We ran PBEsol on Ti2Pt3Rh3 [R-3m] (at the lattice parameters of Ti2Zn3Rh3) and found that its density of states within about 0.2 eV of the Fermi level is 0.534 states/eV per atom.